First-principles data

rVV10 gives Ag5V4 (I4/mmm) (fixed V4Zn5 cell) a calculated bandgap of 0.00 eV.
r2SCAN+rVV10 predicts that cubic perovskite lanthanum cobalt oxide (under 7.5 GPa pressure) has an average DOS within approximately ±0.2 eV of the Fermi level of 0.792 states/eV per atom and a DOS spin polarization near E_F of -80.60 %.
DFT (PBE) gives ordered ZnS0.5Se0.5 (R-3m) (remark: without LO-TO splitting) a top zone-centre optical mode of 223 cm-1.
DFT (PBE) gives GaLuO3 (C2/m) (fixed InGaO3 cell) a ⟨d_NN⟩ of 1.915 Å and an average Lu-site bond length (6 nearest neighbors) of 2.207 Å.
HSE06@PBE predicts that BaO6PbSn2 (P4/mmm) (+1% [100] uniaxial strain) has a calculated bandgap of 2.82 eV.
DFT (PBE) gives NbS8W3 (P-6m2) (+3% biaxial (0001) strain at constant perpendicular cell length) (remark: doubtful) an average DOS within approximately ±0.4 eV of the Fermi level of 0.191 states/eV per atom.
PBE+D3 gives a 2D form of germanium carbide a frequency of the lowest Γ-point optical mode (negative values denote imaginary frequencies) of 297.6 cm-1.
DFT (PBEsol) predicts that ordered Ta0.5Nb0.5AsP (Cm) (+2% [001] uniaxial strain) has an average volume per atom of 16.8 A^3/atom.